{"compound": "monoclinic diarsenic triselenide", "space_group": "C2/m, monoclinic", "system": "Er_As, 4i site, CN = 6 (Se), mean d = 2.68 Å", "method": "r2SCAN+rVV10", "Bader charge of the Er atom in charge state 0 [e]": 1.83}
{"compound": "m-zirconium(IV) oxide", "system": "C_O–C_O complex, charge -1, spin 1/2, on the O site with 4 Zr at a mean 2.21 Å and the O site with 3 Zr at a mean 2.09 Å, about C1 symmetry, nucleus: O with 3 Zr at 2.03 to 2.16 Å, 2.99 Å from the atom with the most spin", "method": "r2SCAN on HSE06 geometries", "remark": "this charge is never the stable one; in a test radical the isotropic part was over 25% off the all-electron value", "isotropic ¹⁷O HFCC [MHz]": -6.27, "axial component of the ¹⁷O hyperfine tensor, (A∥ − A_iso)/2 [MHz]": -3.45}
{"compound": "a shorted capacitor of wurtzite Al0.67Sc0.33N (0001) on Al(111) and under Ru(0001)", "system": "8 cation planes thick, ordered alloy with zigzag chains of the rarer cation, fcc Al and hcp Ru strained to fit the film, abrupt single-domain model, polarized toward the top interface", "method": "r2SCAN+rVV10", "remark": "not checked against measurements; an electrode reconstructed", "out-of-plane electric field in the film (negative when opposite to the polarization) [MV/cm]": 4.3}
{"compound": "gaseous IrCp(OH2)", "system": "name: aqua(cyclopentadienyl)iridium", "method": "G0W0@ωB97X-D3(BJ)//ωB97X-D3(BJ)", "remark": "not checked against measurements; a ground state's spin is unsure", "binding energy of occupied level 19 counted down from the HOMO, degenerate levels counted once [eV]": 22.2, "binding energy of occupied level 20 counted down from the HOMO, degenerate levels counted once [eV]": 26.6, "binding energy of occupied level 21 counted down from the HOMO, degenerate levels counted once [eV]": 34.0}
{"compound": "interstitial carbon near the 4H-SiC(0001)/Al2O3 interface", "system": "a-Al2O3/4H-SiC(0001) Si-face, interface 1, 1.1 Å into the a-Al2O3, q = +2: 1 Al + 2 O neighbours, q = -2: 3 Al + 1 O neighbours", "method": "HISS", "remark": "one site in one model; a metastable level in HSE06; includes a wider rearrangement of the stack; the defect moves or rebonds away from this site; not converged with the cell's size; its depth differs with its charge; the same calculation in HSE06 missed its lab check", "thermodynamic transition level ε(-1/-2) relative to the 4H-SiC valence band maximum [eV]": 2.07}
{"compound": "W(100) surface carrying 5.0 adsorbed fluorine atoms per nm², with no termination before adsorption", "system": "0.80 nm² slab cell", "method": "r2SCAN+rVV10", "remark": "r2SCAN+rVV10's magnetism here may be an artefact", "⟨q_Bader⟩ before modification, surface W sites taking up 1 added F [e]": -0.11, "average Bader charge on surface W atoms with 1 added F, after surface modification [e]": 0.56, "average backbond length to W before the modification for surface W bound to 1 of the added F (intact backbonds only) [angstrom]": 2.730, "mean bond distance from surface W carrying 1 added F to its back-bonded W neighbours, intact bonds, after modification [angstrom]": 2.970}
{"compound": "diffusion of the interstitial H along the coincidence interface of C54 TiSi2(001) with N-terminated wurtzite AlN(000-1)", "system": "matched at 4:9 surface cells, rotated by 0.1°, AlN strained by 2.5% and 1.9%, with a the shortest axis and c the longest", "method": "r2SCAN", "remark": "this method missed its lab check; an idealized interface; some host atoms leave their sites in the lowest form", "defect segregation energy, E_seg, from the TiSi2 bulk to the boundary (negative for attraction) [eV]": -0.78}
{"compound": "gas-phase reaction MoCp2 + C6H5OH → MoH(OC6H5)Cp2", "system": "second reactant: a molecular model of a phenolic hydroxyl; surface modeled: an oxidised carbon mask, or a resist", "method": "ωB97X-D3(BJ)", "Hirshfeld charge q_Mo in reactant 1 [e]": 0.36, "H–O bond length (reacting bond, second reactant) [angstrom]": 0.96, "Mayer bond order of the second reactant's reacting hydrogen–oxygen bond": 0.96}
{"compound": "amorphous InGaZnO_x (In/Ga/Zn molar ratio 1/1/2)", "system": "O atom (bonded to 1 In, 1 Ga and 1 Zn; 3.41 Å from the defect) at an O vacancy holding two H (charge +2; as one H on metal and a hydroxyl; the missing O was bonded to 1 Ga and 2 Zn; nearest metals Ga at 1.9 Å, Zn at 2.0 Å, Zn at 2.5 Å, Ga at 3.3 Å and Zn at 3.4 Å)", "method": "HSE06 on r2SCAN geometries", "remark": "such values missed their lab check; a learned potential made the glass; the sign means little, as η is near 1", "nuclear quadrupole coupling constant C_Q of ¹⁷O [MHz]": -4.81}
{"compound": "Sn diffusion along the coincidence interface of Cu(111) with N-terminated WC-type TaN(0001)", "system": "matched at 4:3 surface cells, rotated by 30°, TaN strained by -0.6% and -0.6%", "method": "r2SCAN", "remark": "this method missed its lab check; an idealized interface", "segregation energy from the energetically most favorable site in bulk copper (negative if exothermic) [eV]": 0.07}
{"compound": "zinc-blende cadmium(II) telluride", "system": "Mg_Cd, each chemical potential set to the energy per atom of the pure element", "method": "rev-vdW-DF2 with HSE06 band edges", "remark": "not checked against measurements", "defect formation energy E^f for a mid-gap Fermi level [eV]": -0.98, "stable charge state q at midgap E_F [e]": 0.00}
{"compound": "TaB2", "space_group": "P6/mmm", "system": "interstitial Re", "method": "r2SCAN", "remark": "not checked against measurements; the ideal crystal is unstable in this method; it pushes an atom of B off its site", "solution energy of Re relative to bulk Re [eV]": 8.31}
{"compound": "outward H diffusion at stepped Ru(10-15)", "system": "9.9 hydrogen adatoms per square nanometer (10 per cell), all left on the surface but the most weakly bound, which reaches its best buried site no deeper than 2.15 Å from its best site 2.15 to 4.3 Å down", "method": "BEEF-vdW on rescaled rev-vdW-DF2 geometries", "remark": "not checked against measurements", "overall activation barrier E_a (not ZPE-corrected) [eV]": 0.67}
{"compound": "orthorhombic rhodium monosilicide", "space_group": "Pnma, orthorhombic", "system": "solute Mn atoms, chemical potentials bounded by the elemental phases or spontaneous vacancy formation, competing compounds not considered", "method": "optB86b-vdW on r2SCAN geometries", "remark": "the same calculation in r2SCAN missed its lab check; this route is in doubt", "activation energy for Rh-vacancy-mediated diffusion at equilibrium under Rh-rich conditions, referenced to the most stable site [eV]": 5.64, "equilibrium E_a for Rh-vacancy-assisted diffusion from the ground-state site, Si-rich [eV]": 3.71}
{"compound": "Ti(NMe2)4 adsorbed on chlorinated rutile TiO2(110), with 2.6 terminal Cl and 2.6 bridging Cl per nm²", "system": "coverage 0.87 per nm², intact", "method": "r2SCAN+rVV10", "remark": "the gap nearly closes, so it's sensitive to the cell and method", "substrate deformation energy E_def,sub [eV]": 0.17, "adsorbate deformation energy [eV]": 0.10, "adsorbate-surface interaction energy E_int at the adsorbed geometry [eV]": -1.45, "nonlocal dispersion contribution to the adsorption energy [eV]": -0.72}
{"compound": "the transition state of the gas-phase protolysis SiCl2(OCH3)2 + CH3OH → SiCl(OCH3)3 + HCl", "system": "singlet path", "method": "ωB97X-D3(BJ)", "interatomic distance R(H-Cl) of the incipient bond [angstrom]": 1.93, "Mayer bond order of the developing hydrogen–chlorine bond": 0.20}
{"compound": "zinc blende AlN co-doped with 8.33% In and 8.33% Gd on the cation sites", "system": "zero pressure, one Al40In4Gd4N48 SQS", "method": "r2SCAN+rVV10", "effective coordination number (ECN) of Al": 4.0, "average bond length of Al [angstrom]": 1.905, "effective coordination number (ECN) of Gd": 4.0, "average bond length of Gd [angstrom]": 2.217, "effective coordination number (ECN) of In": 4.0, "average bond length of In [angstrom]": 2.132}
{"compound": "amorphous InGaZnO_x (In/Ga/Zn molar ratio 2/1/2)", "system": "O atom (bonded to 2 In and 2 Zn; to 1 In and 2 Zn without the defect; 3.49 Å from the defect) at an O vacancy holding one H (charge +1; as H on metal; the missing O was bonded to 1 Ga and 3 Zn; nearest metals Zn at 2.0 Å, Zn at 2.2 Å, Ga at 2.3 Å, Zn at 2.7 Å and Zn at 3.3 Å)", "method": "HSE06 on r2SCAN geometries", "remark": "such values missed their lab check; a learned potential made the glass", "nuclear quadrupole coupling constant C_Q of ¹⁷O [MHz]": 1.94}
{"compound": "hydroxylated hexagonal La2O3(0001) (rearranged, surface OH) with 5.0 HF/nm² adsorbed", "system": "removal of one surface atom as H2O(g), 1.20 nm² slab cell", "method": "RPBE//r2SCAN+rVV10", "remark": "not checked against measurements; a rebuilt layer, which a real surface needn't reach; an upper bound", "minimum removal energy over the sites sampled, any ligands coming from the surface [eV]": 0.86}
{"compound": "vapor-phase protolysis CrO2Cl2 + (CH3)3CNH2 -> CrO2((CH3)3CNH)Cl + HCl", "method": "CCSD(T)//ωB97X-D3(BJ)", "remark": "the same calculation in ωB97M-V missed its lab check on transition metals' reaction enthalpies", "enthalpy change from reactants to products at 298 K [kJ mol⁻¹]": -24.8}
{"compound": "α-Al2O3", "space_group": "R-3c", "system": "Cl on O's site next to Y on Al's site, charge 0, spin 1/2, about C1 symmetry, nucleus: O with 3 Al at 1.79 to 1.90 Å and 1 Y at 2.09 Å, 2.09 Å from the atom with the most spin", "method": "HSE06", "remark": "this charge is never the stable one", "isotropic ¹⁷O HFCC [MHz]": 0.26, "axial component of the ¹⁷O hyperfine tensor, (A∥ − A_iso)/2 [MHz]": -4.27, "¹⁷O quadrupolar coupling constant C_Q [MHz]": 3.24, "electric field gradient asymmetry parameter": 0.45, "site spin magnetisation (Voronoi-cell integration) [electrons]": 0.050, "p-projected spin magnetization within the atom's PAW sphere [electrons]": 0.011}
{"compound": "polar orthorhombic (Pca21) HfO2 with La on 6.25% of the cation sites and compensating vacancies on 1.56% of the O sites", "system": "(001) film at -3% biaxial strain, one quasi-random Hf30La2O63 cell, uniform polarization reversal through the tetragonal structure", "method": "LDA", "remark": "not checked against measurements; the tetragonal structure is distorted", "ferroelectric switching barrier [meV per formula unit]": 71.2, "energy difference between the reversed and initial states at fixed dopant positions [meV per formula unit]": 52.4, "spontaneous polarisation along c, taken as half the switched charge [μC cm⁻²]": 57.0}
{"compound": "zinc-blende gallium monophosphide", "system": "Ag_Ga, total magnetic moment 3 μB for q = +1 and 2 μB for q = 0", "method": "DD-r2SCAN + one-dimensional multiphonon theory with HSE06 coupling", "remark": "the spin is unsure; such values missed their lab check badly, and real capture can be far faster", "σ_p(T = 300 K) for direct multiphonon capture of a hole at a defect of charge 0 [cm²]": 1.6e-14}
{"compound": "tetragonal (P42/nmc) Hf0.5Zr0.5O2 with Ga on 3.12% of the cation sites, Sc on 3.12% of the cation sites and compensating vacancies on 1.56% of the O sites", "system": "stress-free, one quasi-random Hf15Zr15GaScO63 cell", "method": "HSE06", "remark": "not checked against measurements; the tetragonal cell is distorted, and is tetragonal only on average", "calculated electronic band gap (counting any defect levels) [eV]": 5.75}